Computed values

amorphous SiO2 surface with 1.4 free OH/nm², etch step (*O)3SiF + HF(g) → (*O)2SiF2 + *OH (HF breaking the Si-O back bond), Si site, starting coordination 1 F (1.58 Å) + 3 O (1.63, 1.63, 1.65 Å), rupture of the 1.65 Å bond, lateral cell area 1.45 nm² by HSE06-D3(BJ)//r2SCAN+rVV10 (remark: one patch of a glass that a learned potential made; one site of one small amorphous model; the surface is metastable, as it has a lower form) => calculated E_gap (thin slab, incl. surface states, before reaction) 6.94 eV, energy of the highest occupied state of the initial slab, referenced to vacuum -8.98 eV, energy of the lowest unoccupied state of the initial slab, referenced to vacuum -2.03 eV
H-passivated Si(001)-2×1, reaction SnCl2(g) + H* → SnHCl2* (insertion in a surface bond) at a surface Si atom, simulation box cross-sectional area: 2.36 nm2 by HSE06-D3(BJ)//r2SCAN+rVV10 (remark: its k-points omit Γ, so the gap may be too wide) => calculated energy gap of the unreacted thin slab including surface states 2.41 eV, energy of the slab's highest occupied state with respect to vacuum prior to reaction -5.62 eV, E_LUMO of the slab vs. vacuum (before the step) -3.21 eV, calculated electronic gap of the thin slab model with its surface states in the TS structure 1.79 eV, calculated thin-slab Eg including surface states in the adsorbed-product state 2.41 eV